CaMn$_2$O$_4$ marokite / DFT-HSE06 / decrease in HSE06 E$_g$ on switching to the FM configuration: 0.71 eV / HSE06 band gap in the ferromagnetic state: 3.05 eV